| Crystal | Space group | Case | Method | Remark | Result |
|---|---|---|---|---|---|
| cubic Pt₂CuIn | Fm3̄m, #225 | - | HSEsol | - | DOS within ~0.2 eV of EF 0.364 states/eV per atom; average band velocity magnitude at EF 8.761 10⁵ m/s |
| tetragonal MnGaAl₂ | I4/mmm, #139 | - | LDA | - | DOS within ~0.2 eV of EF 0.421 states/eV per atom; average band velocity magnitude at EF 3.644 10⁵ m/s; electron spin polarization in an energy window around EF 37.69 %; maximum local spin moment 1.947 μ_B |
| ScTlSnBr6 | P312 | +1.5% uniaxial strain along [1-100], other dimensions held | r²SCAN | without LO-TO splitting | highest-frequency Γ mode without LO–TO splitting 224 cm⁻¹ |
| tetragonal Pt₄Pd₆LiCu | I4/mmm, #139 | - | vdW-DF3-opt1 | - | calculated energy gap 0.00 eV |
| LuBr2Cl | P1 | - | HSE06+BSE | doubtful | binding energy of the first direct exciton 1.324 eV; lowest bright exciton energy 4.476 eV; refractive index at 589 nm including excitonic effects 1.989 |
| monoclinic Rb₄HCl₂Br | P2/m, #10 | ε_[100] = +1%, uniaxial | rev-vdW-DF2 | - | energy difference ΔE with respect to the unstrained lattice 0.178 meV per atom; applied uniaxial stress (σ > 0 for tension) 0.159 GPa |
| NaAcTe2 | P63/mmc | - | GGA-PBEsol | without LO-TO splitting | highest-frequency Γ mode without LO–TO splitting 151 cm⁻¹ |
| Ba3SSe2 | Immm | - | GGA-PBEsol | - | average volume per atom 34.0 Å³ per atom |